DFT results

formula  system  theory  remark  mean segregation energy per solute atom (segregated state minus most stable site in bulk MoSi₂) [eV]
F at the asymmetric 60° grain boundary (-9 3 4)/(-5 -1 20) in C11b MoSi2  lowest-energy decoration found, 3.32 solute atoms per nm²  RPBE  not checked against measurements; the solute changed the boundary's structure; a lower structure may exist  -4.42